First-principles data

optB88-vdW run on ScGa3O6 (R-3) (remark: doubtful: it includes the strain energy of another functional's geometry) finished: alloy formation enthalpy from the R-3 parent compounds Ga2O3 and Sc2O3 = 21.37 meV/atom